r2SCAN run on BaSiO₃ (No. 194) finished: volume = 13 Å³/atom
r2SCAN run on W2Tc5Ge2 (I4mm) finished: magnetic moment = 0.0 μB/atom
the Boltzmann equation for a metal (r2SCAN, scaled by Ziman's formula, with PBEsol's spin-orbit correction) run on Na₂LuS₂ (No. 164), spin-orbit: if heavy finished: phonon-limited resistivity at 77 K by Ziman's formula in r2SCAN, with any correction for spin-orbit coupling = 4.69 μΩ cm
HSE06, intrinsic part, bands filled at 300 K run on Bi₃SbAs₂ (No. 8) finished: spin Hall conductivity in HSE06 = 600 ħ/e S/cm, spin Hall conductivity in HSE06 with the spin along its own flow = 282 ħ/e S/cm
r2SCAN+D4 run on Mo₂CF₂ (No. 164) finished: density = 6.73 g/cm³, energy above competing phases = 239 meV/atom
DD-RSH-CAM with spin-orbit coupling run on antiferroelectric Pb₂MgWO₆ finished: computed excess of the least direct gap over the band gap by DD-RSH-CAM = 0.00 eV
HSE06 with spin-orbit coupling run on InGeAsS (R3m), donors: 5, acceptors: 5, bias: 0.3 finished: computed excess of its least direct gap over that gap = 0.04 eV, density-of-states mass of the n side's electrons = 0.45 mₑ
r2SCAN run on RhSi2 (Fm-3m), (331) surface (remark: perhaps lowered by a distortion) finished: surface energy = 1.2 J/m2